| Compound | Symmetry | System | Functional | Result |
|---|---|---|---|---|
| epsilon-MoO3 | - | shear strain of +1.5% between the [100] and [010] directions | r2SCAN+rVV10 | mean distance to the closest neighbouring atom 1.759 angstrom; shortest bond length from O to its first coordination sphere 1.674 angstrom; largest O–ligand distance in the first coordination shell 1.943 angstrom |
| WIrNi4 | F-43m, No. 216 | (001) biaxial strain, ε = -1% | optB88-vdW | N(E) within ~0.2 eV of E_F 1.039 states/eV per atom |